(Ga, Nb):HfO₂, antipolar orthorhombic Pbca, Ga/(all cations) = 12.5%, Nb/(all cations) = 12.5%, relaxed lattice parameters and positions (zero stress), one Hf₂₄Ga₄Nb₄O₆₄ SQS, no configurational averaging | r2SCAN+rVV10 | effective coordination number of O 3.4 | mean bond length of O 2.104 Å
polar orthorhombic (Pca21) Hf₀.₅Zr₀.₅O₂ with Ba on 3.12% of the cation sites and compensating vacancies on 1.56% of the O sites, (001) epitaxial film, +1% biaxial strain, alloy modeled by one Zr₁₆Hf₁₅BaO₆₃ SQS | r2SCAN+rVV10 | effective coordination number of O 3.3 | mean bond length of O 2.143 Å
magnesium-doped tetragonal Hf₀.₅Zr₀.₅O₂ (space group P42/nmc) with Mg on 3.12% of its cation sites and compensating vacancies on 1.56% of its O sites, polar-phase (111) in-plane lattice, ε∥ = -2%, this phase in its lowest-energy epitaxial orientation, single quasirandom Zr₁₆Hf₁₅MgO₆₃ supercell | r2SCAN+rVV10 (remark: the tetragonal cell is distorted, and is tetragonal only on average) | effective coordination number of O 3.3 | mean bond length of O 2.134 Å
HfO₂ with the monoclinic P21/c structure and dual cation substitution by La (6.25%) and Nb (6.25%), polar-phase (001) in-plane lattice, ε∥ = -2%, this phase in its lowest-energy epitaxial orientation, single quasirandom Hf₂₈La₂Nb₂O₆₄ supercell | r2SCAN+rVV10 | effective coordination number of O 3.3 | mean bond length of O 2.109 Å
monoclinic (P21/c) Hf0.5Zr0.5O2 with Ce on 6.25% of the cation sites, clamped to the polar phase's (111) plane at 0% biaxial strain, in its own lowest orientation, one quasi-random Hf15Zr15Ce2O64 cell | r2SCAN+rVV10 (remark: the monoclinic phase is strongly distorted) | effective coordination number of O 3.2 | mean bond length of O 2.132 Å
cobalt-doped tetragonal Hf₀.₅Zr₀.₅O₂ (space group P42/nmc) with Co on 3.12% of its cation sites and compensating vacancies on 1.56% of its O sites, relaxed lattice parameters and positions (zero stress), one Zr₁₆Hf₁₅CoO₆₃ SQS, no configurational averaging | r2SCAN+rVV10 | effective coordination number of O 3.3 | mean bond length of O 2.142 Å
aluminum-doped tetragonal Hf₀.₅Zr₀.₅O₂ (space group P42/nmc) with Al on 6.25% of its cation sites and compensating vacancies on 1.56% of its O sites, polar-phase (111) in-plane lattice, ε∥ = -1%, this phase in its lowest-energy epitaxial orientation, single quasirandom Hf₁₅Zr₁₅Al₂O₆₃ supercell | r2SCAN+rVV10 (remark: the tetragonal cell is distorted, and is tetragonal only on average) | effective coordination number of O 3.2 | mean bond length of O 2.110 Å
polar orthorhombic (Pca21) Hf₀.₅Zr₀.₅O₂ with Zn on 3.12% of the cation sites and compensating vacancies on 1.56% of the O sites, (001) epitaxial film, 0% biaxial strain, alloy modeled by one Zr₁₆Hf₁₅ZnO₆₃ SQS | r2SCAN+rVV10 | effective coordination number of O 3.4 | mean bond length of O 2.133 Å